formula	space group	method	magnetic polarization J [T]	spin polarization at E<sub>F</sub> [%]
CePt<sub>2</sub>B	P6<sub>2</sub>22	DFT (r2SCAN)	0.17	27